With r²SCAN, we obtain for CaMg9Ni3 in C2/m a resistivity times mean free path along worst axis of 18.3 ×10⁻¹⁶ Ω m².